DFT results

At the PET-OMat-S (machine-learned potential) level, Sn4Ge7C [#156] shows a volume of 25.9 Å³ per atom.
At the PBEsol level, La3YS6 [#156] ((11-20)-plane biaxial strain: -1%) shows a volume of 24.6 Å³ per atom.
According to PBEsol, KNS3 [#160] has a volume of 22.5 Å³ per atom.
According to PBEsol, Ag6Zn [#12] has a volume of 16.3 Å³ per atom.
According to PBEsol, Zn5Cu3 [#123] has a volume of 12.7 Å³ per atom.
According to MACE-MPA-0 (machine-learned potential), W2Nb2CN3 [#38] has a volume of 10.5 Å³ per atom.
According to r²SCAN, GaAl2P3 [#44] has a volume of 20.4 Å³ per atom.
At the LDA level, La2CoGe [#160] shows a volume of 26.6 Å³ per atom.
According to r²SCAN, Cd5S2Se2Te [#160] has a volume of 28.6 Å³ per atom.
According to rVV10, AuNO2F6 [P2/m] (at 2 GPa) has a volume of 12.2 Å³ per atom.
At the BEEF-vdW level, MgIn2Se4 [#97] shows a volume of 27.6 Å³ per atom.
At the SevenNet-0 (machine-learned potential) level, Hg3ZnS4 [#160] shows a volume of 25.3 Å³ per atom.